Calculated properties

Crystal & Symmetry & System & Functional & Remark & Result \\
\hline
monoclinic HfO$_{2}$ & P2$_{1}$/c & Ta-C pair (Ta$_{\mathrm{Hf}}$–C$_{\mathrm{O}}$), charge +2, at a 3-fold site of O, C1 symmetry, local vibrational mode: the only one, mainly a stretch of O-C & r2SCAN meta-GGA & its lab check passed, but had no case like this & isotope shift of the harmonic wavenumber (¹³C in place of ¹²C at the defect's C) -23.7 cm-1; isotope shift of the harmonic wavenumber (¹⁸O in place of ¹⁶O at an O 1.45 Å from the defect's C) -12.3 cm-1 \\
bare W(110) surface & - & inhibitor layer of acetic acid (bound by AcOH → C2H3O2* + ½ H2), 1.48 nm² slab cell, inhibitor loading 0.7 molecules/nm² & r2SCAN+rVV10 & - & fraction of the surface covered by the molecules' van der Waals spheres 0.10; diameter of the widest opening 10.6 Å; mean height of the molecules' top atoms above the surface 4.7 Å \\
rhombohedral TiCl$_{2}$ & R3m & - & RPBE//rev-vdW-DF2 & not checked against measurements & harmonic enthalpy of formation at 298 K (from solid Ti and Cl2 gas at 1 bar) -1.376 eV/atom \\
amorphous In-Ga-O with In:Ga = 1:5 & - & Ga atom (bonded to 5 O; to 6 O without the defect; 2.23 Å from the defect) at an O vacancy (charge +2; the missing O was bonded to 4 Ga; nearest metals Ga at 2.2 Å, Ga at 2.2 Å, Ga at 2.5 Å, Ga at 2.7 Å and Ga at 3.5 Å) & LAK on r2SCAN geometries & such values missed their lab check; a learned potential made the glass & quadrupole coupling C_Q of ⁷¹Ga 17.4 MHz \\
wurtzite Al$_{0.83}$Sc$_{0.17}$N with 12.5% Y on the cation sublattice & - & zero pressure, one Al$_{34}$Sc$_{8}$Y$_{6}$N$_{48}$ SQS, single-domain state & DFT-LDA & not checked against measurements & elastic constant C11 288 GPa; elastic constant C12 154 GPa; elastic constant C13 132 GPa; elastic constant C33 214 GPa; elastic constant C44 93 GPa \\
single Cu adatom at a B-type step on Cu(111) with Sn in every other edge site & - & - & transition-state theory on RPBE with r2SCAN+rVV10's prefactor & the same calculation in r2SCAN+rVV10 missed its lab check on barriers; the adatom is metastable, as it's lower once it enters or rearranges the surface; the added element's arrangement is assumed; only a scale, as the barrier is under 3 kT & rate per path of hopping on the terrace (100 °C) 1.7e+11 s⁻¹; rate per path of hopping on the terrace (250 °C) 3.5e+11 s⁻¹; rate per path of hopping on the terrace (400 °C) 5.2e+11 s⁻¹ \\
amorphous phase of In-Ga-Zn-O with 3:1:2 cation stoichiometry & - & O atom (neighbours Zn at 2.07 Å (which has 4 O), In at 2.15 Å (5 O), In at 2.20 Å (5 O), In at 2.25 Å (5 O); 3.34 Å from the defect) at an O vacancy (charge +2; the missing O was bonded to 3 In and 1 Zn; nearest metals Zn at 1.9 Å, In at 1.9 Å, In at 2.6 Å, In at 2.9 Å and In at 3.0 Å) & HSE06 on r2SCAN geometries & such values missed their lab check; a learned potential made the glass & quadrupole coupling C_Q of ¹⁷O 2.31 MHz; field-gradient asymmetry η 0.21 \\
the reaction Mo((CH3)3CN)2(N(CH3)2)* → Mo((CH3)3CN)(N(CH3)2)* + (CH3)3CN* on Mo/N-terminated β-Mo2N(001) & - & - & rev-vdW-DF2 & this method missed its lab check; the program warned about an electronic state; the barrier may be too low, as DFT didn't follow the whole path & activation barrier from the adsorbed reactant 1.08 eV \\
amorphous MoO3 with 4.1 OH per nm² (a model of molybdenum's native oxide) & - & reaction O-[C3H9Si]* + MoO2Cl2 → O-MoOCl2(O[C3H9Si])* at a full inhibitor layer of (dimethylamino)trimethylsilane (bound by SiMe3(NMe2) + H* → SiC3H9* + C2H7N; 2.7 per nm²), less one molecule per cell,, 1.46 nm² cell, gas at 10 Pa & transition-state theory on optB88-vdW//r2SCAN+rVV10 & not checked against measurements; from a constrained structure, not a true saddle; one patch of a glass that a learned potential made; the product can fall back, so it assumes a further step that takes 1 s; with estimated vibrations & log10 of the net rate per site in s⁻¹, ignoring competing reactions (250 °C) -14.5; log10 of the net rate per site in s⁻¹, ignoring competing reactions (400 °C) -13.2; log10 of the net rate per site in s⁻¹, ignoring competing reactions (550 °C) -13.4 \\
gas-phase ion-pair formation e⁻ + PH(NMe2) → P(NMe2)⁺ + H⁻ + e⁻ & - & - & CCSD(T)//ωB97X-D3(BJ) & not checked against measurements & thermochemical threshold energy at 0 K 9.23 eV \\
a-SiO$_{2}$ with 4.1 surface OH sites per nm² & - & etch step (*O)SiF3 + H2S(g) → *OH + SiF3(SH)(g) (H2S breaking the last Si-O back bond; once the site has reacted with 2 HF), scission of the 1.60 Å bond at the Si with starting bonds Si-F 1.56, 1.57, 1.57 Å and Si-O 1.60 Å, in-plane cell area 1.45 nm² & HSE06-D3(BJ)//r2SCAN+rVV10 with a ωB97M-V cluster correction & not checked against measurements; a better way to the gas may need less; one patch of a glass that a learned potential made; one site of one small amorphous model; the surface is metastable, as it has a lower form & desorption energy of the gaseous product 0.55 eV \\
gas-phase oxidative addition Rh(acac)(cod) + NH3 → RhH(acac)(NH2)(cod) & - & acac: acetylacetonate, cod: 1,5-cyclooctadiene & r2SCAN-D4//ωB97X-D3(BJ) & the same calculation in ωB97M-V missed its lab check on transition metals' reaction enthalpies; a species has a lower, rearranged form & reaction enthalpy at 298 K 100.8 kJ/mol \\
a free-standing (001) film of 6 cation layers cut from monoclinic (P21/c) ZrO2 & - & with 1 H2O taken up on each face per 27 Å² cell & r2SCAN on r2SCAN+rVV10 geometries & the same calculation in r2SCAN+rVV10 missed its lab check & surface energy (mean of both faces, relative to the crystal and free H2O at 0 K) 0.41 J/m2; energy change from the bare film (per H2O taken up, negative if favorable) -1.962 eV \\
carbon–cadmium neutral-atom pair in isolation & - & lowest-energy electronic solution found, interaction potential in units of the bare nucleus–nucleus Coulomb energy & scalar-relativistic r2SCAN & not checked against measurements & screening function (0.45 Å apart) 0.0892; screening function (0.5 Å apart) 0.0743; screening function (0.6 Å apart) 0.0501; screening function (0.7 Å apart) 0.0333; screening function (0.8 Å apart) 0.0224; screening function (0.9 Å apart) 0.0155 \\
tetragonal W$_{2}$N & I4$_{1}$/amd & random substitution of tungsten by silicon, 12.0 defects per 100 lattice sites, i.e. 18% of the W sublattice & DFT (PBEsol) & many defects may have changed form on relaxing; not fully relaxed & shortest distance from Si to the nearest Si 2.26 Å; shortest distance from Si to the nearest N 1.74 Å; shortest distance from Si to the nearest W 2.37 Å; shortest distance from N to the nearest N 2.46 Å; shortest distance from N to the nearest W 1.95 Å; shortest distance from W to the nearest W 2.53 Å \\
amorphous In-Ga-Zn oxide (In:Ga:Zn = 3:2:1) & - & O atom (bonded to 3 In; 3.61 Å from the defect) at interstitial H (charge -1; as H on metal; nearest metals Zn at 1.8 Å, In at 1.9 Å, Ga at 2.9 Å, Zn at 3.1 Å and In at 3.1 Å) & r2SCAN meta-GGA & not checked against measurements; a learned potential made the glass; usually not the lowest form at this charge; without the cell's charged background, about 0.2 eV higher per unit of positive charge; with the core hole its sign may differ & initial-state O 1s binding-energy shift (relative to its element's mean in the defect-free film) -0.20 eV; initial-state O 1s binding-energy shift (relative to the same atom without the defect) -0.04 eV \\
gaseous MoCp2(OH) & - & name: bis(cyclopentadienyl)(hydroxo)molybdenum & ωB97M-V//ωB97X-D3(BJ) & - & Mo 4d share of the extra electron's orbital in the relaxed anion 65 %; C 2p share of the extra electron's orbital in the relaxed anion 29 %; root-mean-square radius of the extra electron's orbital in the relaxed anion 1.8 Å \\
non-crystalline silicon oxycarbide containing 9 atom % C but no H (simulation cell Si$_{42}$C$_{10}$O$_{64}$) & - & one H2O molecule & transition-state theory on r2SCAN+rVV10 & not checked against measurements; the glass is a bond-switching model; for the intact gas, which may also react with the glass; uncertain by an order of magnitude or more; a real film may be far more permeable; in some cells the gas only turns or shifts at the saddle, or the top is approximate, as no saddle converged & log10 of the permeability in mol/(m s Pa) (dilute gas, 200 °C, median over 5 cells) -16.1; log10 of the permeability in mol/(m s Pa) (dilute gas, 400 °C, median over 5 cells) -15.8; log10 of the permeability in mol/(m s Pa) (dilute gas, 900 °C, median over 5 cells) -15.3 \\
gas-phase reaction Zr(CF3)(OMe)3 → Zr(OMe)3 + CF3 & - & - & r2SCAN-D4//PBE0-D3(BJ) & not checked against measurements & bond dissociation enthalpy at 298 K 290.0 kJ/mol \\
chlorine–technetium neutral-atom pair in isolation & - & projectile: Cl, target: Tc at rest, energy: lab frame, scattering: classical, potential: repulsive part, state: lowest found & scalar-relativistic r2SCAN & not checked against measurements & nuclear stopping cross section (at 136 eV) 203 eV Å²; nuclear stopping cross section (at 409 eV) 379 eV Å²; nuclear stopping cross section (at 1362 eV) 653 eV Å²; nuclear stopping cross section (at 4086 eV) 947 eV Å² \\
gaseous Cu(NEt2) & - & name: (diethylamido)copper & ωB97M-V//ωB97X-D3(BJ) & - & Cu 4s share of the extra electron's orbital in the relaxed anion 66 %; N 2p share of the extra electron's orbital in the relaxed anion 8 %; Cu 3d share of the extra electron's orbital in the relaxed anion 4 %; share of the extra electron's orbital in the relaxed anion that lies outside the free atoms' occupied shells 16 %; root-mean-square radius of the extra electron's orbital in the relaxed anion 2.4 Å \\
interstitial O$_{2}$ molecule in amorphous In-Ga-Zn oxide (In:Ga:Zn = 2:1:2) & - & at a site beside a void where it rests at charge 0 as a triplet O2 molecule, with O bonded to Zn at 2.35 Å, and O bonded to In at 2.56 Å & r2SCAN meta-GGA & a learned potential made the glass; not checked against measurements, and a related check on crystals missed; one site in one model & transition level below conduction band (0/-2) 0.32 eV; transition level below conduction band (0/-1) 0.39 eV; transition level below conduction band (-1/-2) 0.26 eV \\
additional N atom in a-Ru$_{50}$Ta$_{50}$ & - & in one cell, at the most stable site, with nearby atoms Ta 2.09, Ta 2.12, Ta 2.13, Ta 2.15, Ru 2.16, Ru 2.40 Å away, without zero-point energy & PBEsol on rescaled r2SCAN geometries & not checked against measurements; a learned potential made the glass & solution energy at the most stable site (per atom, from N2 gas) -2.01 eV \\
PH3 adsorbed on Ru(0001), with a quarter layer of O in hcp hollows (2×2) & - & coverage 0.99 per nm², intact & RPBE & not checked against measurements; at best metastable, as a reacted form is lower in r2SCAN+rVV10 & adsorption energy (negative if bound) -1.15 eV \\
clean RuAl(110) & - & surface Ru atom (bonded to H, 6 Al and 4 Ru, and to C of the adsorbate; 0.1 Å above the adsorbate-free surface's top heavy atom) beside reacted SiMe3F (split into C2H6FSi (on Ru) and CH3 (on Ru)), areal coverage of 1.00 per square nanometer & RPBE ΔSCF on r2SCAN+rVV10 geometries & its lab check passed, but had no case like this; other products may be lower & core-level Ru 3d5/2 binding-energy shift (relative to the substrate's own line) 0.17 eV \\
elementary step CH$_{3}$CH(CH$_{3}$)NCH$_{2}$* → CH$_{3}$CH(CH$_{3}$)NCH* + H* at the Ni/Si-terminated (111) surface of NiSi & - & - & rev-vdW-DF2 & - & C-H distance in the transition state (breaking bond) 1.54 Å; magnitude of the transition state's imaginary frequency (rigid slab) 748 cm-1; net Bader charge on the adsorbate in the transition state -1.42 e; zero-point correction to the forward barrier -0.16 eV \\
amorphous InGaZnO$_{4}$ quenched at 270 K/ps & - & O atom (bonded to 2 In and 1 Zn; 2.89 Å from the defect) at interstitial H (charge -1; as H on metal; nearest metals In at 1.8 Å, In at 2.8 Å, Zn at 3.1 Å, Ga at 3.1 Å and Zn at 3.3 Å) & r2SCAN meta-GGA & such values missed their lab check; a learned potential made the glass; usually not the lowest form at this charge & quadrupole coupling C_Q of ¹⁷O 4.52 MHz; field-gradient asymmetry η 0.50 \\
reaction Ru(chd)* → Ru(cyclo[CH2CHCHCHCHCH])* + H* on Ru/Si-terminated CsCl-type RuSi(110) & - & chd: 1,3-cyclohexadiene & r2SCAN+rVV10//rev-vdW-DF2 & this method puts whole depositions too far uphill & reaction energy (each species adsorbed separately) 0.08 eV \\
an isolated pair of neutral Li and Al atoms & - & lowest electronic state found, positive if the Al end is positive & scalar-relativistic r2SCAN & - & dipole moment (1.2 Å apart) -1.62 D; dipole moment (1.3 Å apart) -1.68 D; dipole moment (1.4 Å apart) -1.74 D; dipole moment (1.5 Å apart) -1.82 D; dipole moment (1.6 Å apart) -1.94 D; dipole moment (1.8 Å apart) -2.32 D \\
Mo & Im-3m & Ga on Mo's site & DFT (PBEsol) & this method missed its lab check & relaxation volume -1.3 Å³; slope of the formation energy with tensile biaxial strain in the (110) plane 25 meV/%; slope of the formation energy with tensile strain under uniaxial stress along [100] 11 meV/% \\
amorphous In-Ga-Zn oxide (In:Ga:Zn = 2:1:1) & - & O atom (bonded to 1 In and 2 Ga; 3.08 Å from the defect) at an O vacancy (charge 0; the missing O was bonded to 2 In and 2 Zn; nearest metals In at 1.3 Å, In at 1.8 Å, Zn at 2.3 Å, Zn at 2.7 Å and Ga at 3.5 Å) & r2SCAN meta-GGA & such values missed their lab check; a learned potential made the glass; includes a lasting rearrangement of the glass & quadrupole coupling C_Q of ¹⁷O 4.73 MHz; field-gradient asymmetry η 0.25 \\
Te-I & - & Mo interstitial defect, atoms exchanged with reservoirs of the pure elements & rev-vdW-DF2 with HSE06 band edges & an unsure finite-size correction; a lower state may be missing; not checked against measurements & formation energy with Fermi level in mid gap 1.70 eV; most stable charge with Fermi level in mid gap 0.00 e \\